Within r2SCAN meta-GGA, tetragonal Nb2Ga5 (space group P4/mbm) is found to have a shear modulus μ of 85 GPa and a modulus of elasticity of 206 GPa. defect stannite ZnGa2Se4 (space group I-42m) was studied in r2SCAN meta-GGA, where its shear modulus μ equals 28 GPa and its modulus of elasticity equals 69 GPa. Sc3Sb2S (space group P-3m1) was studied in r2SCAN+rVV10, where its shear modulus μ equals 50 GPa and its modulus of elasticity equals 124 GPa. B2 TiRe was studied in r2SCAN meta-GGA, where its shear modulus μ equals 80 GPa and its modulus of elasticity equals 216 GPa.